First-principles data

Compound	Symmetry	Case	Method	Remark	Result
RuO2	P42/mnm	F migration by the interstitial mechanism	r²SCAN+rVV10 on rescaled r²SCAN geometries	not checked against measurements; run without spin, though r2SCAN would give the crystal moments; an unconverged hop may be higher; a lower path may have been missed	activation barrier for 3D migration neglecting zero-point vibrational energy 0.86 eV; ZPE-corrected 3D migration barrier (ZPE from r2SCAN) 0.85 eV
pentatitanium trisilicide	P6<sub>3</sub>/mcm	migration of the bromine interstitial	PBEsol on rescaled r²SCAN geometries	not checked against measurements	activation barrier for 3D migration neglecting zero-point vibrational energy 6.51 eV; ZPE-corrected 3D migration barrier (ZPE from r2SCAN) 6.50 eV
vanadium aluminium carbide	P6<sub>3</sub>/mmc	migration of the nitrogen interstitial	r²SCAN+rVV10 on rescaled r²SCAN geometries	not checked against measurements	activation barrier for 3D migration neglecting zero-point vibrational energy 3.94 eV; ZPE-corrected 3D migration barrier (ZPE from r2SCAN) 3.94 eV
TiAlN<sub>2</sub>	I4<sub>1</sub>/amd	migration of the bromine interstitial, in its equilibrium configuration Br kicks out a host N atom and occupies its site	r²SCAN+rVV10 on rescaled r²SCAN geometries	not checked against measurements; the small cell strains the interstitial, raising its energy; the small cell strains the saddle, raising its energy; a lower path may have been missed	activation barrier for 3D migration neglecting zero-point vibrational energy 4.71 eV; ZPE-corrected 3D migration barrier (ZPE from r2SCAN) 4.70 eV
Mo<sub>3</sub>Al	Pm-3n	migration of the phosphorus interstitial	r2SCAN meta-GGA	not checked against measurements	activation barrier for 3D migration neglecting zero-point vibrational energy 0.24 eV; activation barrier for 3D migration including zero-point vibrational energy 0.22 eV
Hf	P63/mmc	Cl migration by the interstitial mechanism	RPBE on rescaled r²SCAN geometries	not checked against measurements	activation barrier for 3D migration neglecting zero-point vibrational energy 2.01 eV; ZPE-corrected 3D migration barrier (ZPE from r2SCAN) 1.99 eV
iridium(IV) oxide	P4<sub>2</sub>/mnm	migration of the phosphorus interstitial	r²SCAN+rVV10 on rescaled r²SCAN geometries	not checked against measurements; reaching this path from the most stable site may cost more	activation barrier for 3D migration neglecting zero-point vibrational energy 2.95 eV; ZPE-corrected 3D migration barrier (ZPE from r2SCAN) 2.91 eV
WC	P-6m2	Ar migration by the interstitial mechanism, at rest Ar takes a site of C and pushes that atom out	PBEsol on rescaled r²SCAN geometries	not checked against measurements; the small cell strains the interstitial, raising its energy; the small cell strains the saddle, raising its energy	activation barrier for 3D migration neglecting zero-point vibrational energy 3.11 eV; ZPE-corrected 3D migration barrier (ZPE from r2SCAN) 3.10 eV
platinum dialuminide	Fm-3m	migration of the sulfur interstitial, in its equilibrium configuration S kicks out a host Pt atom and occupies its site	PBEsol on rescaled r²SCAN geometries	not checked against measurements; the lowest interstitial has a host atom off its site, which may take a high barrier to reach; in the undisturbed crystal it would dissolve less, bind to vacancies much more strongly and perhaps move faster	activation barrier for 3D migration neglecting zero-point vibrational energy 2.33 eV; ZPE-corrected 3D migration barrier (ZPE from r2SCAN) 2.34 eV
niobium disilicide	P6<sub>2</sub>22	migration of the oxygen interstitial	r²SCAN+rVV10 on rescaled r²SCAN geometries	not checked against measurements; reaching this path from the most stable site may cost more	activation barrier for 3D migration neglecting zero-point vibrational energy 0.89 eV; ZPE-corrected 3D migration barrier (ZPE from r2SCAN) 0.87 eV
Ni2Si	Pnma	He migration by the interstitial mechanism	r2SCAN meta-GGA	not checked against measurements; an unconverged hop may be higher	activation barrier for 3D migration neglecting zero-point vibrational energy 0.68 eV; activation barrier for 3D migration including zero-point vibrational energy 0.62 eV
trinickel aluminide	Pm-3m	migration of the phosphorus interstitial, pathway passes through substitutional P on the Ni site, with the Ni atom kicked out	r2SCAN meta-GGA	not checked against measurements; run without spin, though r2SCAN would give the crystal moments	activation barrier for 3D migration neglecting zero-point vibrational energy 1.74 eV; activation barrier for 3D migration including zero-point vibrational energy 1.69 eV
divanadium nitride	P-31m	migration of the oxygen interstitial	r²SCAN+rVV10 on rescaled r²SCAN geometries	not checked against measurements	activation barrier for 3D migration neglecting zero-point vibrational energy 2.69 eV; ZPE-corrected 3D migration barrier (ZPE from r2SCAN) 2.68 eV
Ta<sub>4</sub>N<sub>3</sub>	I4/mmm	migration of the fluorine interstitial, pathway passes through substitutional F on the N site, with the N atom kicked out	RPBE on rescaled r²SCAN geometries	not checked against measurements	activation barrier for 3D migration neglecting zero-point vibrational energy 2.37 eV; ZPE-corrected 3D migration barrier (ZPE from r2SCAN) 2.37 eV
titanium(IV) carbide	Fm-3m	migration of the phosphorus interstitial, in its equilibrium configuration P kicks out a host C atom and occupies its site	r²SCAN+rVV10 on rescaled r²SCAN geometries	not checked against measurements; the lowest interstitial has a host atom off its site, which may take a high barrier to reach; in the undisturbed crystal it would dissolve less, bind to vacancies more strongly and perhaps move faster; a lower path may have been missed; reaching this path from the most stable site may cost more	activation barrier for 3D migration neglecting zero-point vibrational energy 3.44 eV; ZPE-corrected 3D migration barrier (ZPE from r2SCAN) 3.44 eV
Pd	Fm-3m	P migration by the interstitial mechanism	r2SCAN meta-GGA	not checked against measurements; run without spin, though r2SCAN would give the crystal moments	activation barrier for 3D migration neglecting zero-point vibrational energy 1.38 eV; activation barrier for 3D migration including zero-point vibrational energy 1.35 eV
hafnium diboride	P6/mmm	migration of the nitrogen interstitial	r²SCAN+rVV10 on rescaled r²SCAN geometries	not checked against measurements; a lower path may have been missed	activation barrier for 3D migration neglecting zero-point vibrational energy 1.45 eV; ZPE-corrected 3D migration barrier (ZPE from r2SCAN) 1.43 eV
dipalladium silicide	P-62m	migration of the carbon interstitial	PBEsol on rescaled r²SCAN geometries	not checked against measurements; one hop wasn't confirmed by a DFT saddle, so a barrier may be higher	activation barrier for 3D migration neglecting zero-point vibrational energy 1.40 eV; ZPE-corrected 3D migration barrier (ZPE from r2SCAN) 1.40 eV
Pt	Fm-3m	S migration by the interstitial mechanism	RPBE on rescaled r²SCAN geometries	not checked against measurements; run without spin, though r2SCAN would give the crystal moments; the small cell strains the interstitial, raising its energy; the small cell strains the saddle, raising its energy	activation barrier for 3D migration neglecting zero-point vibrational energy 0.85 eV; ZPE-corrected 3D migration barrier (ZPE from r2SCAN) 0.82 eV
tungsten silicide	I4/mmm	migration of the chlorine interstitial	PBEsol on rescaled r²SCAN geometries	not checked against measurements	activation barrier for 3D migration neglecting zero-point vibrational energy 2.02 eV; ZPE-corrected 3D migration barrier (ZPE from r2SCAN) 1.99 eV
niobium diboride	P6/mmm	migration of the hydrogen interstitial	r²SCAN+rVV10 on rescaled r²SCAN geometries	not checked against measurements; the real crystal is probably full of vacancies, unlike this ideal one	activation barrier for 3D migration neglecting zero-point vibrational energy 1.20 eV; ZPE-corrected 3D migration barrier (ZPE from r2SCAN) 1.18 eV
Ta	P42/mnm	B migration by the interstitial mechanism	r2SCAN meta-GGA	this method missed its lab check on diffusivities	activation barrier for 3D migration neglecting zero-point vibrational energy 1.10 eV; activation barrier for 3D migration including zero-point vibrational energy 1.07 eV
TaB2	P6/mmm	O migration by the interstitial mechanism	r2SCAN meta-GGA	not checked against measurements; the real crystal is probably full of vacancies, unlike this ideal one; a lower path may have been missed	activation barrier for 3D migration neglecting zero-point vibrational energy 1.38 eV; activation barrier for 3D migration including zero-point vibrational energy 1.33 eV